1. MgTiV(PO4)3 (R3c): Boltzmann equation in r2SCAN+U relative contribution of phonon coherences to the lattice thermal conductivity at 300 K (BTE, r2SCAN+U) 23.32 %, average phonon linewidth-to-frequency ratio at 300 K from the Boltzmann transport equation with r2SCAN+U 2.36 %